Calculated properties

MnFePtCo [P4mm], (110) slab, slab thickness = 6.0 Å; PET-OMat-S (machine-learned potential); surface energy 1.96 J m-2
Mg2ZnO3 [Immm], (010) slab, slab thickness = 8.5 Å; GGA-PBEsol; surface energy 0.93 J m-2
face-centered cubic ruthenium, (110) slab, slab thickness = 6.7 Å; GGA-PBEsol (remark: doubtful: it includes the strain energy of another functional's geometry); surface energy 3.21 J m-2
TiCrO4 [Cmmm], (100) surface, 6.4 Å film; GGA-PBEsol; surface energy 0.59 J m-2